Computed values

crystal, space group, case, functional, computed Eg^dir [eV], experimental value
Ba2O6PtTi, Fm-3m, keeping the Ba2ZrPtO6 lattice, AM05, 0.589, -
AlGa4Sb5, Imm2, "+4.5% shear, axes [001] and [010]", B3PW91, 0.918, "Al0.2Ga0.8Sb (alloy, F-43m): band gap 0.94 eV (300 K, cast ingot, p-type 8.6e17 to 2.8e18 cm-3, optical)"